C22H32Se4 (space group P-1), on the lattice of C22H32S4 / SCAN+rVV10 / hole effective mass (harmonic mean over directions): 1.351 m_0